First-principles data

[PBEsol on HSE06 geometries] beta-Si3N4 (space group P63/m), P on Si's site next to a vacancy of N, charge -1, spin 1/2, on the N site with 3 Si at a mean 1.74 Å, about C1 symmetry, nucleus: Si with 4 N at 1.73 to 1.74 Å, 3.14 Å from the atom with the most spin (remark: this charge is never the stable one; the isotropic part lacks core polarization): ²⁹Si Fermi contact term = -40.5 MHz, A_dip(²⁹Si) (A∥ = A_iso + 2A_dip) = -1.88 MHz
[r2SCAN on HSE06 geometries] diamond cubic Si (space group Fd3̄m, no. 227), (Nᵢ–Oᵢ) defect complex, charge 0, spin 1/2, about Cs symmetry, nucleus: Si with 1 O at 1.64 Å, 1 N at 1.74 Å and 2 Si at 2.32 to 2.33 Å, 2.94 Å from the atom with the most spin (remark: this charge is never the stable one; the isotropic part lacks core polarization): ²⁹Si Fermi contact term = -33.0 MHz, A_dip(²⁹Si) (A∥ = A_iso + 2A_dip) = -2.05 MHz
[r2SCAN on HSE06 geometries] 4H-CSi, V_C defect, 4H polytype, charge -1, spin 1/2, on the quasi-cubic site of C, about Cs symmetry, nucleus: Si with 3 C at 1.88 to 1.93 Å, with the most spin, mean of 2 alike (remark: the isotropic part lacks core polarization): ²⁹Si Fermi contact term = -306 MHz, A_dip(²⁹Si) (A∥ = A_iso + 2A_dip) = -28.4 MHz
[r2SCAN on HSE06 geometries] α-quartz SiO2 (space group P3221), C on Si's site next to interstitial O, charge +1, spin 1/2, about C1 symmetry, nucleus: Si with 4 O at 1.61 to 1.62 Å, 3.75 Å from the atom with the most spin (remark: the isotropic part lacks core polarization): ²⁹Si Fermi contact term = -0.60 MHz, A_dip(²⁹Si) (A∥ = A_iso + 2A_dip) = -0.29 MHz